Simulation summary

compound	symmetry	case	theory	remark	result	measured
CuAu-ordered CuInS2	P-4m2	-	PET-OMat-S+D3(BJ) (machine-learned potential)	-	θD from the mean sound velocity 271.9 K	CuInS2 (roquesite, I-42d): Debye temperature 273 K (extrapolated to 0 K)
Sc2TiSiC	P4/mmm	-	MACE-MPA-0 (machine-learned potential)	without LO-TO splitting	ω_max(Γ) 478 cm⁻¹	-
CaAuIn₂	Cmcm	-	optB88-vdW	doubtful: it includes the strain energy of another functional's geometry	formation energy from the elements -0.56 eV/atom	-
GdAsO4	I41/amd	+1.12% shear strain between [110] and [001]	PBE0	-	lowest q = 0 optical phonon frequency ν_opt (minus sign if imaginary) 99.49 cm⁻¹	-